HSE06 on r²SCAN geometries predicts that B-doped SiGe (F-43m, 7.3×10²⁰ cm⁻³, 3.12% of Ge sites substituted) (ordered alloy phase, periodic dopants in the neutral charge state, undoped r2SCAN lattice vectors, spin-orbit effects omitted) (remark: not checked against measurements) has an E_VBM − E_F of 0.289 eV and a conduction band edge energy measured from the Fermi level of 1.339 eV. optB88-vdW on rev-vdW-DF2 geometries predicts that an ordered monolayer of the thiol C11H24S (R-SH → RS* + ½ H2, R = undecyl) on adsorbate-free Pt(111) surface (1-molecule cell, 3.75 molecules/nm²) (remark: not checked against measurements) has a grafting energy per molecule from the vapour onto the ungrafted surface (favourable when negative) of -2.74 eV. optB88-vdW//r²SCAN+rVV10 predicts that C6H6 adsorbed on amorphous Si3N4 with 4.3×10¹⁴ cm⁻² NH2 and 4.3×10¹⁴ cm⁻² NH (in-plane cell area 1.16 nm²) (remark: not checked against measurements; one patch of a glass that a learned potential made; the slab has a lower form) has a molecular E_ads, negative for exothermic adsorption of -0.60 eV. DFT (LDA) gives wurtzite GaN co-doped with Ca (8.33% of cation sites) and Hf (8.33% of cation sites) ((0001) epitaxial film, -2% biaxial strain, alloy modeled by one Ga40Ca4Hf4N48 SQS) (remark: not checked against measurements) an ε_⊥(0) relative to c at fixed strain of 10.16 and a κ_33 (static, fixed strain) of 12.12. PBE0-D3(BJ)/SMD//B3LYP-D4 gives the aqueous cleavage of the Si-N bond of Si(OSiH3)(NH2)2-NHSiH3 (a cluster model of silicon oxynitride) by water (helped by H3PO4) (3 further explicit waters, etchant at 1 mol/L, associative path) (remark: this method missed its lab check; in ωB97M-V/SMD it lies below a neighboring minimum, so is no barrier from that side) a Gibbs free energy of the fourth transition state (H transfer) relative to the separated reactants at 25 °C of -45.6 kJ/mol. DD-PBE0 on HSE06 geometries gives the Zr_{i} defect in c-silicon (charge 0, spin 1, about C3v symmetry, nucleus: Si with 4 Si at 2.31 to 2.49 Å and 1 Zr at 2.48 Å, 2.48 Å from the atom with the most spin) (remark: the ground state is unsure; not fully relaxed) an atomic spin population (Voronoi partitioning) of 0.038 electrons. r²SCAN+rVV10 gives w-GaN:Y with Y at 33.3% of cation sites ((0001) epitaxial film, +2% biaxial strain, alloy modeled by one Ga32Y16N48 SQS) an average QTAIM atomic charge of Ga of 1.60 e, an average QTAIM atomic charge of Y of 1.99 e and an average QTAIM atomic charge of N of -1.73 e. scalar-relativistic PBE0 gives a pair of neutral N and V atoms in vacuum (lowest-energy electronic solution found, head-on encounter, energy as E_CM) (remark: not checked against measurements) a classical turning point at 1 eV of 1.187 Å, a classical turning point at 3 eV of 1.145 Å, a classical turning point at 10 eV of 1.046 Å, a classical turning point at 30 eV of 0.902 Å, a classical turning point at 100 eV of 0.715 Å and a classical turning point at 300 eV of 0.541 Å. scalar-relativistic r²SCAN predicts that an isolated pair of neutral Cd and In atoms (lowest electronic state found) has an ε_HOMO(R = 1.4 Å) of -4.99 eV, an ε_HOMO(R = 1.5 Å) of -4.78 eV, an ε_HOMO(R = 1.6 Å) of -4.53 eV, an ε_HOMO(R = 1.8 Å) of -4.22 eV, an ε_HOMO(R = 2 Å) of -3.99 eV and an ε_HOMO(R = 2.2 Å) of -3.80 eV. r²SCAN-D4//PBE0-D3(BJ) gives the gas-phase reaction Cd(OiPr)2 → Cd(OH)(OiPr) + propene (remark: not checked against measurements) an enthalpy of activation at 298 K (one step) of 226.3 kJ/mol. B3LYP-D4/C-PCM predicts that the first TS on the Ge–O cleavage pathway for water attack on the GeO2 model cluster Ge(OH)3-OGe(OH)3 in aqueous solution (3 further explicit waters, in pure water, associative path; at this point: Ge-O forms) has a Ge–O_LG distance (LG: leaving group) of 1.788 Å, a modulus of the imaginary frequency ω_i of 55 1/cm, a d(Ge–O) of the forming bond of 2.339 Å and an angle between the forming bond and the leaving-group bond of 83 deg. HSE06 on r²SCAN geometries gives an O atom (bonded to 2 In, 1 Ga and 1 Zn; 2.87 Å from the defect) at an O vacancy holding one H (charge +1; as H on metal; the missing O was bonded to 3 In and 1 Ga; nearest metals In at 2.2 Å, Ga at 2.3 Å, In at 2.3 Å, In at 2.7 Å and Ga at 3.6 Å) in amorphous InGaZnO4 (a-InGaZnO4) (remark: such values missed their lab check; a learned potential made the glass) a ¹⁷O quadrupole coupling constant (C_Q) of 4.46 MHz. HISS + one-dimensional multiphonon theory with HSE06 coupling gives the S_{O} defect in bixbyite indium oxide (spin state with total moment 0 μB for defect charge +2 and 1 μB for defect charge +1) (remark: a lower electronic state was found; one charge is never the lowest (negative U); other routes probably dominate; such values missed their lab check badly, and real capture can be far faster) a direct MPE electron capture cross section at 300 K (initial charge +2) of 1.3e-19 cm². HSE06 (relaxed in HSE06) gives O_i in a-In-Ga-Zn-O (In:Ga:Zn = 1:1:2) (where the defect of charge 0 is a peroxide species, first O coordinated to Ga at 1.89 and 1.97 Å, second to Zn at 2.10 Å and In at 2.14 Å) (remark: a learned potential made the glass; not checked against measurements, and a related check on crystals missed; one site in one model; includes a lasting rearrangement of the glass) a defect correlation energy U_eff of -0.68 eV. PBE0-D3(BJ)//ωB97X-D3(BJ) predicts that gaseous GaMe2(nBu) (name: butyldimethylgallium) has a vertical ionization potential of 8.69 eV. LAK + Boltzmann transport with a constant relaxation time gives L12 TiPt3 (cell and coordinates from the r²SCAN meta-GGA) (remark: the same calculation in r2SCAN missed its lab check on Hall coefficients for a constant mean free path; the mean Hall coefficient's sign depends on the scattering that is assumed; may not be converged) an ordinary R_H (295 K, B → 0) of 13.5 ×10⁻¹⁰ m³/C. rev-vdW-DF2 gives the band of the bend of SiH bonded to Cl and two O (2 modes per cell) at the reacting site after the step O-SiHCl2* + H2O → O-SiHCl(OH)* + HCl (earlier: SiHCl3 binds at O-H and loses Cl as HCl) on amorphous SiO2 with 4.1 OH per nm² (1.5 nm² cell) (remark: not checked against measurements; one small patch, and a learned potential made the glass; the product may have lower forms) a per-cell infrared absorption intensity for light polarized normal to the surface of 7.1 km/mol. ωB97M-V//r²SCAN+rVV10 gives the reaction AlMe2(OiPr) → AlMe(OiPr)* + Me* (AlMe2(OiPr) = isopropoxodimethylaluminium) on amorphous HfO2 with 6.7 OH per nm² (1.19 nm² cell) (remark: r2SCAN+rVV10 missed its lab check on barriers; one patch of a glass that a learned potential made) a transition-state level, with the zero of energy at the separated reactants of -2.04 eV. PBE0-D3(BJ)//ωB97X-D3(BJ) gives the reaction CuCl(OH)(g) + e⁻ → Cu(OH)⁺(g) + Cl(g) + 2e⁻ (remark: not checked against measurements) a thermochemical threshold at 0 K of 12.43 eV. HISS predicts that a C dangling bond (backed by three Si) near the interface of SiO2 on the polar faces of 4H-SiC (model 2) (0.9 Å into the 4H-SiC from interface 2, the C face, (000-1), of 4H-SiC against SiO2) (remark: one site in one model; one charge is only metastable; the same calculation in HSE06 failed its lab check) has a Fermi level above the 4H-SiC VBM at which charge states +1 and 0 have equal formation energy of -0.23 eV. scalar-relativistic PBE0 predicts that an isolated pair of neutral Y and Cd atoms (lowest electronic state found, head-on collision, by centre-of-mass energy) (remark: not checked against measurements) has a classical turning point at 1 eV of 2.429 Å, a classical turning point at 3 eV of 2.150 Å, a classical turning point at 10 eV of 1.810 Å, a classical turning point at 30 eV of 1.498 Å, a classical turning point at 100 eV of 1.180 Å and a classical turning point at 300 eV of 0.927 Å. DFT-r2SCAN predicts that polar orthorhombic (Pca21) ZrO2 with Ca on 3.12% of the cation sites, compensating vacancies on 1.56% of the O sites and uncompensated vacancies on 1.56% of the O sites (stress-free, one quasi-random Zr31CaO62 cell, single domain, axis 1 the long one and 3 along the polarization as counted from fluorite) (remark: not checked against measurements) has a piezoelectric tensor component d33 of -2.1 pm/V, a piezoelectric tensor component d31 of -2.1 pm/V, a piezoelectric tensor component d32 of -3.1 pm/V, a piezoelectric tensor component d15 of -2.6 pm/V, a piezoelectric tensor component d24 of 9.2 pm/V and an effective thin-film piezoelectric constant d33,f, clamped in plane, along c of -3.78 pm/V. CCSD(T)//PBE0-D3(BJ) gives the gas-phase reaction cyclo[CH2CHCHCH2CHCHCHCH] → cyclo[CHCHCHCHCHCHCHCH] + H2 (remark: not checked against measurements) a ΔH_r(T = 298 K) of 93.4 kJ/mol. r²SCAN + Boltzmann transport with electron-phonon scattering predicts that tetragonal ZrCuSi2 (P4/nmm) (remark: this method missed its lab check) has a ρ_ph along the a axis at 295 K of 19.1 μΩ-cm, an electron-phonon resistivity at 295 K along [001] of 34.8 μΩ-cm, a phonon-limited ρ (295 K, from direction-averaged σ) of 22.4 μΩ-cm and an electron mean free path at 295 K, ρλ/ρ_ph of 6.81 nm. harmonic transition-state theory on optB88-vdW//rev-vdW-DF2 predicts that the reaction SiF3I* → SiF2I* + F* on Si-terminated MnP-type RhSi(011) (axes b < a < c) (remark: the same calculation in rev-vdW-DF2 missed its lab check on barriers; further bonds break past the saddle) has a decadic logarithm of the forward rate coefficient in s⁻¹ at 200 °C of 5.1, a decadic logarithm of the forward rate coefficient in s⁻¹ at 300 °C of 6.3, a decadic logarithm of the forward rate coefficient in s⁻¹ at 400 °C of 7.2, a 300 °C reverse rate constant per site at unit coverages, log10(k/s⁻¹) of -4.4 and a log10 of the reactive sticking coefficient at 300 °C of -5.6. a collision-limit estimate on PBE0-D3(BJ) gives the gas-phase reaction PdCp2 → PdCp + Cp (remark: not checked against measurements; a ground state's spin is unsure; a structure keeps a stray imaginary mode) a log10 k_∞ (s⁻¹), upper bound, 200 °C of -7.5, a log10 k_∞ (s⁻¹), upper bound, 300 °C of -2.7 and a log10 k_∞ (s⁻¹), upper bound, 400 °C of 0.7. ωB97M-V//ωB97X-D3(BJ) gives gas-phase Co(SiH3)⁺ production via e⁻ + Co(SiH3)(CO) → Co(SiH3)⁺ + CO + 2e⁻ (remark: not checked against measurements) a thermochemical threshold at 0 K of 8.84 eV. rev-vdW-DF2 predicts that substrate-free 1L 2H-WSe2 with one Co adatom has a stable charge state at midgap Fermi level of 0.00 e. ωB97M-V/C-PCM//B3LYP-D4 predicts that the aqueous reaction HF + InCl2(NH2)(H2O) → NH3 + InFCl2(H2O) (undissociated molecules at 1 mol/L in pure water, no explicit solvent) (remark: checked against only a few measurements) has a ΔG_rxn at 25 °C of 15.5 kJ/mol. HSE06 on r²SCAN geometries gives an In atom (neighbours O at 2.11, 2.18, 2.18, 2.22, 2.23 and 2.26 Å; nearest metal Ga at 3.06 Å; 4.13 Å from the defect) at interstitial H (charge 0; as H on metal; nearest metals Zn at 1.7 Å, Zn at 1.9 Å, Zn at 2.7 Å, In at 2.8 Å and Zn at 2.8 Å) in amorphous multicomponent oxide with In, Ga and Zn cations in a mole ratio of 1:3:2 (remark: a learned potential made the glass; this form is never the stable one in HSE06) a s contribution to the local spin moment in the PAW sphere of -0.001 electrons, a l = 1 projected spin population in the atom's PAW augmentation sphere of 0.000 electrons and a d-projected spin population within the atomic PAW sphere of 0.001 electrons. rev-vdW-DF2 predicts that the reaction cyclo[C(CH(CH3)2)CHCC(CH3)(O)CHCH]* + O* → cyclo[C(CH(CH2)(CH3))CHCC(CH3)(O)CHCH]* + OH* on Ru(10-15) (remark: not checked against measurements) has a reaction energy with each species adsorbed separately of 0.01 eV. transition-state theory on HSE06-D3(BJ)//r²SCAN+rVV10 gives the reaction Si3H8(g) → Si2H5* + SiH3* (dissociative adsorption) at the two atoms of one dimer (bare Ge and bare Ge) on otherwise H-terminated Si(001)-(2×1) (in-plane supercell area 2.36 nm²) (remark: r2SCAN+rVV10 missed its lab check on barriers) a base-10 logarithm of the per-site rate (s⁻¹, per free site) of barrier crossing from the gas at 1 Torr and 400 °C of 3.1, a base-10 logarithm of the per-site rate (s⁻¹, per free site) of barrier crossing from the gas at 1 Torr and 600 °C of 2.5, a base-10 logarithm of the per-site rate (s⁻¹, per free site) of barrier crossing from the gas at 1 Torr and 800 °C of 2.1, a base-10 logarithm of the per-site rate (s⁻¹, per free site) of barrier crossing from the gas at 1 Torr and 1000 °C of 1.9, a log10 of the rate coefficient in s⁻¹ for crossing the barrier out of the adsorbed state at 400 °C of 9.1 and a log10 of the rate coefficient in s⁻¹ for crossing the barrier out of the adsorbed state at 600 °C of 9.6.